DFT results

Compound & System & Functional & Remark & Areal density of contacts between scandium in the film and titanium in the electrode [per nm²] & Minimum Sc(film)–Ti(electrode) interatomic distance d$_{min}$ [Å] & Mean contact distance between the film's scandium and the electrode's titanium atoms [Å] \\
\hline
shorted thin-film capacitor of wurtzite-structured Al$_{0.67}$Sc$_{0.33}$N(0001) with Ti-terminated TiN(111) as top and bottom electrodes & 8 cation planes thick, ordered alloy with zigzag chains of the rarer cation, rock-salt TiN strained to fit the film, abrupt single-domain model, with 1 N added for each outermost cation at its top interface, polarized toward the top interface, at the interface that the polarization points toward & r2SCAN+rVV10 & not checked against measurements; the electrode is strained by up to 5.6% & 10.9 & 3.20 & 3.45 \\